Computed values

With r²SCAN+rVV10, we obtain for the reaction N-Hf(NH2)(NEtMe)2* + NH3 → N-Hf(NH2)2(NEtMe)* + HNEtMe (co-reactant's ligand exchange; following N-H* + Hf(NEtMe)4 → N-Hf(NEtMe)3* + HNEtMe and then N-Hf(NEtMe)3* + NH3 → N-Hf(NH2)(NEtMe)2* + HNEtMe; the grafted Hf is bonded to one NH and one NH2 of the surface) on β-Si3N4(0001) with 6.0 NH2 and 6.0 NH per nm² (1.50 nm² cell) a length of the new Hf-N bond in the product of 2.05 Å.